Simulation summary

amorphous InGaZnO4 (cooled at 270 K/ps), Zn atom (bonded to 4 O; 3.01 Å from the defect) at an O vacancy holding one H (charge -1; as H on metal; the missing O was bonded to 2 In, 1 Ga and 1 Zn; nearest metals In at 1.9 Å, Ga at 1.9 Å, Zn at 2.0 Å, In at 2.7 Å and Ga at 3.6 Å); r2SCAN (remark: not checked against measurements; a learned potential made the glass; it may ionize in a larger cell; metals trap two of the electrons, and in HSE06 such forms are almost never as stable as charge +1; without the cell's charged background, about 0.2 eV higher per unit of positive charge; with the core hole its sign may differ); Zn 1s BE shift (initial state only) vs. mean Zn BE of the defect-free film: 0.05 eV; Zn 1s BE shift (initial state only, same atom, defective minus pristine): 0.01 eV